| crystal | functional | (n³r)_max [pm/V] |
|---|---|---|
| wurtzite BeSe | DFT-r2SCAN | 5.45 |